non-crystalline Ta₃N₅, reaction Ta-N + H2 → Ta-H + H-N of one molecule with one Ta-N bond, after reaction at a representative 2.01 Å Ta–N bond, attacked Ta with 6 N neighbours, leaving N with 4 Ta at 87°, 94°, 152° to the bond by r2SCAN+rVV10 (remark: a learned potential made the glass; other bonds change too; the attacked bond doesn't fully break) -> net Bader charge of the tantalum atom under attack 2.49 e, Bader charge of the leaving nitrogen -1.50 e, Bader charge on the attacking H atom of the molecule -0.45 e, net atomic charge of the transferred H from Bader analysis 0.38 e
non-crystalline Ta₂O₅, reaction Ta-O + HBr → Ta-Br + H-O of one molecule with one Ta-O bond, product of attack on a representative 1.81 Å Ta–O bond, attacked Ta initially coordinated by 5 O, leaving O by 2 Ta at 141° to that bond by r2SCAN+rVV10 (remark: a learned potential made the glass; other bonds change too; the molecule splits at another bond first; the attacked bond doesn't fully break; the search may have missed a lower form) -> net Bader charge of the tantalum atom under attack 2.83 e, Bader charge of the leaving oxygen -1.30 e, Bader charge of the molecule-derived Br -0.52 e, net atomic charge of the transferred H from Bader analysis 0.66 e